low-density a-InGaZnO<sub>4</sub> model with ρ = 5.53 g·cm⁻³, In atom (bonded to 5 O; 3.59 Å from the defect) at an O vacancy holding two H (charge 0; as two H on metals; the missing O was bonded to 2 In and 1 Zn; nearest metals In at 2.0 Å, Zn at 2.1 Å, In at 2.1 Å, Zn at 3.6 Å and Zn at 3.6 Å)
functional: LAK on r2SCAN geometries
remark: such values missed their lab check, which had only other elements; a learned potential made the glass; the sign means little, as η is near 1
quadrupole coupling C_Q of ¹¹⁵In: -49 MHz

polar o-phase of ZrO<sub>2</sub> (Pca2_1) with Ge substituting 6.25% of the cations and 3.12% of the O sites left vacant without charge compensation, stress-free, one quasi-random Zr30Ge2O62 cell, single domain, axis 1 the long one and 3 along the polarization as counted from fluorite
functional: GGA-PBEsol
remark: not checked against measurements
elastic constant C44: 74 GPa
elastic constant C55: 71 GPa
elastic constant C66: 95 GPa

amorphous In-Ga-Zn oxide (In:Ga:Zn = 4:2:3), Zn atom (bonded to 5 O; 3.45 Å from the defect) at an O vacancy holding one H (charge +1; as H on metal; the missing O was bonded to 2 In and 1 Ga; nearest metals Ga at 1.7 Å, In at 2.2 Å, In at 2.3 Å, Zn at 2.7 Å and Zn at 3.5 Å)
functional: HSE06 on r2SCAN geometries
remark: such values missed their lab check; a learned potential made the glass; the sign means little, as η is near 1
quadrupole coupling C_Q of ⁶⁷Zn: 14.4 MHz

gaseous SiHMe, name: hydrido(methyl)silicon
functional: binary-encounter-Bethe (BEB) theory on Hartree-Fock orbitals with an ωB97M-V threshold
remark: not checked against measurements
peak total electron-impact ionization cross section: 7.35 Å²
electron energy at the peak of the ionization cross section: 60 eV

reaction MoCp(CO)2(NO)* → Mo(CO)2(NO)* + (Cp)* on Mo(111)
functional: rev-vdW-DF2
remark: this method puts whole depositions too far uphill
reaction energy (each species adsorbed separately): -0.18 eV

gaseous TiMe, name: methyltitanium
functional: binary-encounter-Bethe (BEB) theory on Hartree-Fock orbitals with an ωB97M-V threshold
remark: not checked against measurements; Hartree-Fock's electronic state may differ from DFT's
total electron-impact ionization cross section at 8 eV: 0.594 Å²
total electron-impact ionization cross section at 10 eV: 1.24 Å²
total electron-impact ionization cross section at 12 eV: 2.06 Å²
total electron-impact ionization cross section at 15 eV: 3.28 Å²
total electron-impact ionization cross section at 20 eV: 5.05 Å²
total electron-impact ionization cross section at 30 eV: 6.96 Å²

La,Gd-codoped polar orthorhombic (Pca2_1) HfO<sub>2</sub> with La on 3.12% and Gd on 3.12% of the cation sites and compensating vacancies on 1.56% of the O sites, stress-free, one quasi-random Hf30LaGdO63 cell
functional: r2SCAN+rVV10
remark: not checked against measurements
mean optical permittivity: 4.71

one ruthenium atom incorporated on the aluminum sublattice in the outermost plane of the aluminum-terminated (100) face of RuAl
functional: rev-vdW-DF2
remark: this method missed its lab check on pure metals; magnetic, but relaxed without spin
substitution energy (Ru taken from solid Ru, Al returned to solid Al): 2.78 eV